Nb4C3N (P-6m2)
functional: DFT (r2SCAN)
density of states within about 0.4 eV of the Fermi energy: 0.616 states/eV per atom

eta2-AlCu (C2/m), neutral Al vacancy (next to 3 Al and 8 Cu), 30-atom cell
functional: DFT (LDA)
density of states within about 0.4 eV of the Fermi energy: 0.238 states/eV per atom

Al3B4N6P (Imm2), C-for-N substitution (site 4 of 6), doped with 16.7% carbon
functional: PBE+D4
density of states within about 0.4 eV of the Fermi energy: 0.133 states/eV per atom

rock salt BiSe
functional: DFT (PBEsol)
density of states within about 0.4 eV of the Fermi energy: 0.677 states/eV per atom

NbWTi2O8 (Immm)
functional: revPBE
remark: doubtful: the average over energy may be far from the value at the Fermi level itself, and can even change the other way
density of states within about 0.4 eV of the Fermi energy: 0.496 states/eV per atom

NbWSe4 (P-3m1), Cr-for-W substitution, site fraction 1/6
functional: rev-vdW-DF2
density of states within about 0.4 eV of the Fermi energy: 0.424 states/eV per atom

Re3Al (Cmcm), C-for-Al substitution, site fraction 1/6
functional: DFT (r2SCAN)
density of states within about 0.4 eV of the Fermi energy: 0.636 states/eV per atom

HfCo2 (Fd-3m)
functional: BLYP
density of states within about 0.4 eV of the Fermi energy: 1.268 states/eV per atom
maximum site-projected spin moment: 0.000 μ_B

CuTi2S4 (I4_1/amd), Sn-for-Ti substitution, site fraction 1/8
functional: DFT (PBEsol)
density of states within about 0.4 eV of the Fermi energy: 0.398 states/eV per atom

MoVSeTe3 (P3m1)
functional: DFT (LDA)
remark: doubtful: the average over energy may be far from the value at the Fermi level itself, and can even change the other way
density of states within about 0.4 eV of the Fermi energy: 0.414 states/eV per atom

HfTiN2 (P4/mmm), As substituting for N (next to 4 Hf and 2 Ti), 5% As
functional: DFT (PBEsol)
density of states within about 0.4 eV of the Fermi energy: 0.414 states/eV per atom

MnTe (P63/mmc)
functional: DFT (PBEsol)
density of states within about 0.4 eV of the Fermi energy: 0.410 states/eV per atom
spin polarization near E_F: 2.45 %
maximum site-projected spin moment: 3.831 μ_B
experimental value: ordered moment 5 μB (NiAs type, for Mn)